First-principles data

We ran r2SCAN on a Zn atom (neighbours O at 1.83, 1.91 and 2.20 Å; H at 1.65 Å; nearest metal Ga at 2.74 Å; 1.65 Å from the defect) at an O vacancy holding one H (charge +1; as H on metal; the missing O was bonded to 1 In and 3 Zn; nearest metals Zn at 1.8 Å, In at 2.1 Å, Zn at 2.3 Å, Zn at 2.5 Å and Zn at 3.6 Å) in amorphous In-Ga-Zn-O (In:Ga:Zn = 1:1:2) (remark: such values missed their lab check; a learned potential made the glass) and found that its ⁶⁷Zn quadrupole coupling constant (C_Q) is 33.0 MHz and its electric-field-gradient (EFG) asymmetry η is 0.79.
We ran RPBE//rev-vdW-DF2 on the reaction Ni(acac)2* → Ni(acac)* + acac* on Al/Ni-terminated NiAl(110) precovered with 2.4 CH3 per nm² (1.64 nm² cell, acac: acetylacetonate) (remark: any barrier to entering the layer is left out; only an estimate, as no saddle converged) and found that its transition-state level on the energy profile, with the gas-phase reactant as zero is 1.40 eV.